Crystal  Space group  Functional  Imaginary part of the interband dielectric function at 3 eV  Imaginary part of the interband dielectric function at 5 eV
La2NiAg  P21/m  r²SCAN  9.9  5.0
Fe<sub>3</sub>Pt<sub>4</sub>Ag  P4/mmm  r²SCAN  15  6.2
Sr<sub>2</sub>MgPt<sub>3</sub>Al<sub>4</sub>  P-4m2  r²SCAN  4.9  6.4
La5BiS4  I4/mmm  r2SCAN+rVV10  3.6  5.5